VASP (PBEsol with hybrid band edges) run on GaAs, doped with 10^19.15 cm⁻³ Be, grown at 1000 °C with anion share 0.7 finished: log₁₀ of the free-hole density nh in cm⁻³ = 19.15, common logarithm of the compensating charge per cubic centimetre = 17.15, log₁₀ solid solubility (cm⁻³) = 20.65, supersaturation Δμ = -0.696 eV
Our DFT code (r²SCAN) run on hexagonal 4H-SiC with Al at a doping level of 10^17 cm⁻³ (growth conditions: 1950 °C, anion share 0.3) finished: log₁₀ of the free-hole density nh in cm⁻³ = 16.73, acceptor energy level = 0.160 eV, supersaturation Δμ = -2.09 eV